Calculated properties

1. the aqueous oxidation of the Si-Ge bond of SiH(GeH3)2-GeH3 (a cluster model of SiGe) by H2O2 with HF, 3 further explicit waters, etchant at 1 mol/L, its parts already together, multistep oxidation: B3LYP-D4/C-PCM (remark: this method missed its lab check; ωB97M-V's barriers for Ge and SiGe are far above those from measured etch rates) Gibbs free energy increase at 25 °C between the two points that define the ωB97M-V barrier 128.9 kJ mol⁻¹
2. cleavage by aqueous H3PO4 of the Si–N bond of SiF2-NH in cyclic SiF2NH(SiH2NH), a cluster model for silicon nitride, associative attack at 1 molar etchant, with 3 more water molecules included explicitly: B3LYP-D4/C-PCM (remark: this method missed its lab check; ωB97M-V's Si-N barriers are far below those from measured etch rates) Gibbs free energy increase at 25 °C between the two points that define the ωB97M-V barrier 36.9 kJ mol⁻¹
3. breaking of the Si-O bond in a cluster model of SiO2, Si(OH)2F-OSi(OH)3, on reaction with HF2⁻ in the aqueous phase, associative attack at 1 molar etchant, with 2 more water molecules included explicitly: B3LYP-D4/C-PCM (remark: this method missed its lab check) Gibbs free energy increase at 25 °C between the two points that define the ωB97M-V barrier 57.5 kJ mol⁻¹
4. In–O bond cleavage in InF2(H2O)-OIn(OH)2(H2O) (a cluster model of In2O3) by HCl in aqueous solution, pathway with the new ligand coordinating to the metal first, 3 additional explicit waters, preformed etchant complex at 1 mol/L: B3LYP-D4/C-PCM (remark: this method missed its lab check; the metal has fewer neighbors than in many solids, so may react far more easily than its film; the metal may hold too few waters; ωB97M-V's barriers on metals are below measured ones; forms with a further bridge, which can be much lower, were left out) Gibbs free energy increase at 25 °C between the two points that define the ωB97M-V barrier 34.4 kJ mol⁻¹
5. Ge-Ge bond oxidation of GeH(GeH3)(OH)-GeH3 (germanium cluster model) by H2O2 with F⁻ in aqueous solution, concerted oxidation pathway, 3 extra explicit waters, 1 mol L⁻¹ pre-associated etchant: B3LYP-D4/C-PCM (remark: this method missed its lab check; ωB97M-V's barriers for Ge and SiGe are far above those from measured etch rates) Gibbs free energy increase at 25 °C between the two points that define the ωB97M-V barrier 128.8 kJ mol⁻¹
6. the aqueous cleavage of the Ge-Ge bond of GeH3-GeH3 (a cluster model of germanium) by water (helped by NH3), 3 further explicit waters, etchant at 1 mol/L, direct path with no adduct: B3LYP-D4/C-PCM (remark: this method missed its lab check; ωB97M-V's barriers for Ge and SiGe are far above those from measured etch rates) Gibbs free energy increase at 25 °C between the two points that define the ωB97M-V barrier 134.3 kJ mol⁻¹
7. the aqueous cleavage of the Si-H bond of SiH-H on an edge of a ten-atom cage cut from silicon and capped with H, as on a (100) face (a cluster model of silicon) by water (helped by H3PO4), 3 further explicit waters, etchant at 1 mol/L, direct path with no adduct: B3LYP-D4/C-PCM (remark: this method missed its lab check) Gibbs free energy increase at 25 °C between the two points that define the ωB97M-V barrier 142.5 kJ mol⁻¹
8. aqueous cleavage of the Ge-Ge bond of Ge(OH)2-Ge on an edge of a ten-atom cage cut from germanium and capped with H, as on a (100) face (a cluster model of germanium) by water, neat H₂O, direct path not via an adduct, 3 added explicit H₂O: B3LYP-D4/C-PCM (remark: this method missed its lab check; rough, as its top isn't a saddle; ωB97M-V's barriers for Ge and SiGe are far above those from measured etch rates) Gibbs free energy increase at 25 °C between the two points that define the ωB97M-V barrier 139.1 kJ mol⁻¹
9. the aqueous cleavage of the Si-O bond of Si(OH)2-O in the ring Si(OH)2O(SiH2O)2 (a cluster model of strained SiO2) by F⁻ with NH4⁺, 3 further explicit waters, etchant at 1 mol/L, its parts already together, associative path: B3LYP-D4/C-PCM (remark: this method missed its lab check) Gibbs free energy increase at 25 °C between the two points that define the ωB97M-V barrier 48.0 kJ mol⁻¹
10. the aqueous cleavage of the Si-O bond of SiH(CH3)2-OSiH3 (a cluster model of a silylated oxide or low-k film) by OH⁻, 3 further explicit waters, etchant at 1 mol/L, associative path: B3LYP-D4/C-PCM (remark: this method missed its lab check) Gibbs free energy increase at 25 °C between the two points that define the ωB97M-V barrier 64.8 kJ mol⁻¹
11. the aqueous cleavage of the Mo-O bond of MoO2(OH)-OMoO2OH (a cluster model of MoO3) by F⁻, 6 further explicit waters, etchant at 1 mol/L, a path on which the metal first binds the new group: B3LYP-D4/C-PCM (remark: this method missed its lab check; rough, as its top isn't a saddle; the metal has fewer neighbors than in many solids, so may react far more easily than its film; the metal may hold too few waters; ωB97M-V's barriers on metals are below measured ones; forms with a further bridge, which can be much lower, were left out) Gibbs free energy increase at 25 °C between the two points that define the ωB97M-V barrier 30.6 kJ mol⁻¹
12. H3PO4-assisted hydrolysis of the Ge–Si bond in the SiGe cluster model Ge(OH)3-SiH3 in aqueous solution, direct reaction in 1 M etchant without forming an adduct, 3 extra explicit solvent waters: B3LYP-D4/C-PCM (remark: this method missed its lab check; ωB97M-V's barriers for Ge and SiGe are far above those from measured etch rates) Gibbs free energy increase at 25 °C between the two points that define the ωB97M-V barrier 188.0 kJ mol⁻¹
13. aqueous cleavage of the Si-Si bond of SiH(NH2)2-SiH3 (a cluster model of silicon-rich nitride) by water, associative pathway in pure water, 3 extra explicit H2O: B3LYP-D4/C-PCM (remark: this method missed its lab check) Gibbs free energy increase at 25 °C between the two points that define the ωB97M-V barrier 65.6 kJ mol⁻¹
14. aqueous cleavage of the Si-O bond of Si(OH)3-OSi(CH3)3 (a cluster model of a silylated oxide or low-k film) by HF, associative attack at 1 molar etchant, with 3 more water molecules included explicitly: B3LYP-D4/C-PCM (remark: this method missed its lab check) Gibbs free energy increase at 25 °C between the two points that define the ωB97M-V barrier 72.1 kJ mol⁻¹
15. Si–Ge bond cleavage in SiH3-GeH3 (a cluster model of SiGe) by aqueous F⁻ in the presence of NH4⁺, microsolvated by 3 additional H2O, c(preassociated etchant) = 1 mol/L, associative path: B3LYP-D4/C-PCM (remark: this method missed its lab check; ωB97M-V's barriers for Ge and SiGe are far above those from measured etch rates) Gibbs free energy increase at 25 °C between the two points that define the ωB97M-V barrier 93.1 kJ mol⁻¹
16. the aqueous cleavage of the Ge-Si bond of Ge(SiH3)3-SiH3 (a cluster model of SiGe) by water (helped by NH3), 3 further explicit waters, etchant at 1 mol/L, direct path with no adduct: B3LYP-D4/C-PCM (remark: this method missed its lab check; ωB97M-V's barriers for Ge and SiGe are far above those from measured etch rates) Gibbs free energy increase at 25 °C between the two points that define the ωB97M-V barrier 190.2 kJ mol⁻¹